Sc4Zn2SeS (space group C2/m), 2 + 2 superlattice
functional: PBEsol
volume: 18.6 Å³ per atom